Ca2HfS4 (space group Cmmm, No. 65), T = 600 K
functional: r²SCAN
phonon frequency below which 50% of the heat is carried: 64 1/cm
phonon frequency below which 90% of the heat is carried: 179 1/cm

Se4V3 (space group C2/m, No. 12), T = 300 K
functional: r²SCAN
phonon frequency below which 50% of the heat is carried: 67 1/cm
phonon frequency below which 90% of the heat is carried: 148 1/cm

Ge3O25P6Si2 (space group P-31c, No. 163), T = 600 K
functional: r²SCAN
phonon frequency below which 50% of the heat is carried: 61 1/cm
phonon frequency below which 90% of the heat is carried: 288 1/cm

CrP2S6 (space group R3, No. 146), T = 300 K
functional: r2SCAN+rVV10
phonon frequency below which 50% of the heat is carried: 57 1/cm
phonon frequency below which 90% of the heat is carried: 120 1/cm

chalcopyrite CuGaSe2 (space group I-42d), at 300 K
functional: r²SCAN
phonon frequency below which 50% of the heat is carried: 27 1/cm
phonon frequency below which 90% of the heat is carried: 73 1/cm

Ag2Cs2HfS4 (space group C222, No. 21), T = 300 K
functional: r2SCAN+rVV10
phonon frequency below which 50% of the heat is carried: 29 1/cm
phonon frequency below which 90% of the heat is carried: 92 1/cm

CaSr2Te3 (space group P-3m1, No. 164), T = 300 K
functional: r2SCAN+rVV10
phonon frequency below which 50% of the heat is carried: 56 1/cm
phonon frequency below which 90% of the heat is carried: 93 1/cm

Sc2O2(SeO3) (space group P21/c), at 600 K
functional: r²SCAN
phonon frequency below which 50% of the heat is carried: 58 1/cm
phonon frequency below which 90% of the heat is carried: 298 1/cm

double perovskite IrNaNd2O6, T = 300 K
functional: r²SCAN
phonon frequency below which 50% of the heat is carried: 49 1/cm
phonon frequency below which 90% of the heat is carried: 145 1/cm

La2Se4Sr (space group Fd-3m, No. 227), T = 300 K
functional: r2SCAN+rVV10
phonon frequency below which 50% of the heat is carried: 29 1/cm
phonon frequency below which 90% of the heat is carried: 104 1/cm

Mn3O8Zn2 (space group C2/m, No. 12), T = 600 K
functional: r2SCAN+U
phonon frequency below which 50% of the heat is carried: 70 1/cm
phonon frequency below which 90% of the heat is carried: 272 1/cm

Te4V5 (space group C2/m, No. 12), T = 600 K
functional: r²SCAN
phonon frequency below which 50% of the heat is carried: 51 1/cm
phonon frequency below which 90% of the heat is carried: 92 1/cm

AlCrO6Pt (space group P42nm, No. 102), T = 600 K
functional: r²SCAN
phonon frequency below which 50% of the heat is carried: 86 1/cm
phonon frequency below which 90% of the heat is carried: 173 1/cm

BiGdO3 (space group R-3, No. 148), T = 300 K
functional: r²SCAN
phonon frequency below which 50% of the heat is carried: 38 1/cm
phonon frequency below which 90% of the heat is carried: 197 1/cm

BaO8P2Sn (space group P-3, No. 147), T = 300 K
functional: r²SCAN
phonon frequency below which 50% of the heat is carried: 60 1/cm
phonon frequency below which 90% of the heat is carried: 238 1/cm

Ge4Zr5 (space group P41212, No. 92), T = 300 K
functional: r²SCAN
phonon frequency below which 50% of the heat is carried: 59 1/cm
phonon frequency below which 90% of the heat is carried: 142 1/cm